First-principles data

Formula	Theory	Remark	Barrier along the proposed path, relative to the gas-phase reactant [eV]
the reaction Ti(N(CH3)2)2Cl2* → Ti(N(CH3)2)2Cl* + Cl* on Si-terminated C49-TiSi2(021) (axes a < c < b)	RPBE//rev-vdW-DF2	no saddle, as the path falls straight to the products	0.59